Calculated properties

BaCa2Bi3 [P63/mcm] | r2SCAN | electric field gradient Vzz at the Bi site: 105.90 10²¹ V/m² | field-gradient asymmetry (Vxx − Vyy)/Vzz at the Bi nucleus: 0.05 | highest ²⁰⁹Bi NQR frequency: 180.1 MHz